First-principles data

Ta2VC3 (C2/m); r2SCAN; width of the photon-energy interval showing hyperbolic behaviour: 0.00 eV; chroma C*: 8; L*: 72.5; a* (redness/greenness): 5; color coordinate b*: 6; smallest principal value of ħω_p: 3.11 eV
Sr4As2O (I4/mmm); r²SCANh; atomic volume: 27 A^3/atom
Zn5SeS4 (I-4m2); AMSET without the carriers' screening of phonons (r²SCAN's bands fitted to HSE06's, with spin-orbit coupling); electron mobility at 900 K (AMSET): 52 cm²/(V s); (S²σ)_max (n-type, T = 900 K, AMSET): 4.6 μW/(cm K²); AMSET-predicted Seebeck coefficient α at 900 K for 10¹⁹ cm⁻³ electron doping: -232 uV/K; maximum figure of merit zT under electron doping at 900 K using an assumed lattice thermal conductivity: 0.32; AMSET electron mobility along the second-best axis at 900 K: 53 cm²/(V s); polar optical phonon scattering rate of electrons in the pure crystal at 900 K: 151.4 per ps
Sc4GeS3 (I4/mmm); phonons alone in r²SCAN, at 300 K; conduction-electron mean free path at 300 K calculated with r2SCAN plus any correction for spin-orbit interaction: 7.3 nm; intrinsic (phonon-limited) resistivity ρ at 300 K: 21.85 μΩ·cm